Task: estimate the r2SCAN result for an O atom (bonded to 1 Ga and 2 Zn at 1.81 to 1.93 Å) in amorphous In-Ga-Zn oxide (In:Ga:Zn = 5:1:3) (defect-free, quenched sample 2) (remark: such values missed their lab check; a learned potential made the glass).
Answer: ¹⁷O C_Q 3.31 MHz and EFG asymmetry parameter η 0.64

Q: What does rev-vdW-DF2//r2SCAN+rVV10 give for the reaction O-H* + SiMe3(NMe2) → O-SiMe3* + HNMe2 (first ligand exchange) on hydroxylated monoclinic HfO2(-111), with 2.3 terminal OH, 2.3 bridging OH and 2.3 H2O per nm² (1.31 nm² cell) (remark: r2SCAN+rVV10 missed its lab check on barriers; a higher saddle may lie on the way; a lower path may exist; the by-product is still bonded)?
A: The E(TS) − E(adsorbed products) is 0.06 eV.

Task: estimate the rev-vdW-DF2 result for the reaction Rh(CH3C(O)CHC(CH2)O)(cod)* → Rh(cod)* + CH3C(O)CHC(CH2)O* on Rh(211) (cod: 1,5-cyclooctadiene) (remark: this method missed its lab check).
Answer: Ea from the adsorbed reactant 0.75 eV

Task: estimate the PBEsol result for an Mo adatom at a close-packed step on Mo(110) with In at alternate step-edge sites (remark: the same calculation in r2SCAN+rVV10 missed its lab check on metal adatoms; the adatom is metastable, as it's lower once it enters or rearranges the surface; the added element's arrangement is assumed).
Answer: adsorption energy at the step foot, relative to the free atom (negative = bound) -6.514 eV